{"compound": "Hg1 Pb1 Te2", "space_group": "No. 123", "system": "keeping the CdHgTe₂ lattice", "method": "DFT-PBEsol", "VRH shear modulus G [GPa]": 20.81, "E_VRH [GPa]": 57.52, "elastic stiffness c11 [GPa]": 112.0, "elastic stiffness c12 [GPa]": 92.84, "elastic stiffness c13 [GPa]": 38.32, "elastic stiffness c33 [GPa]": 169.7}
{"compound": "N8 Si3 Ti3", "space_group": "No. 174", "method": "DFT-PBE", "conduction-band effective mass [m0]": 1.22}
{"compound": "In1 N3 Sc1 Y1", "space_group": "No. 156", "method": "HSEsol", "calculated minimum direct band gap [eV]": 3.125}
{"compound": "SnZrO3", "space_group": "Pm-3m", "method": "LAK", "calculated minimum direct band gap [eV]": 2.314}